Compound & Space group & System & Method & Remark & Result & experimental value \\
\hline
AgPS4 & P-1 & Se_P center, sublattice concentration 1/6 & optB86b-vdW & - & calculated widest gap near the Fermi level 0.361 eV; calculated gap between filled and empty levels 0.000 eV & - \\
InNa3P2O8 & C2/m & He_i^{0} center, 42-atom supercell & HSE06 & - & calculated widest gap near the Fermi level 5.531 eV; calculated gap between filled and empty levels 5.531 eV & - \\
Mo3MgS4 & P-1 & Ca_Mg center, sublattice concentration 1/4 & PBEsol & - & calculated widest gap near the Fermi level 0.965 eV; calculated gap between filled and empty levels 0.965 eV & - \\
zinc metasilicate & Ibam & Ga_Si center, sublattice concentration 1/8 & LDA & - & calculated widest gap near the Fermi level 3.202 eV; calculated gap between filled and empty levels 0.073 eV & - \\
Ba2H3I & P-3m1 & Sr substituting for Ba, 12.5% Sr & HSE06 & - & calculated widest gap near the Fermi level 3.115 eV; calculated gap between filled and empty levels 3.115 eV & - \\
magnesium orthosilicate & Cmc21 & - & DD-r²SCANH & - & calculated widest gap near the Fermi level 8.794 eV; calculated gap between filled and empty levels 8.794 eV & Mg2SiO4 (forsterite, Pnma): band gap = 7.8 eV \\
2H-CuScO2 & - & substitutional vanadium on the copper site, with 5.56% vanadium & HSEsol & doubtful & calculated widest gap near the Fermi level 1.545 eV & undoped CuScO2 (phase not stated): optical gap = 3.3 eV \\
Zn6MgTe7 & R3m & Ga_Zn center (site 5 of 6), sublattice concentration 1/18 & HSE06 & - & calculated widest gap near the Fermi level 1.612 eV; calculated gap between filled and empty levels 0.000 eV & - \\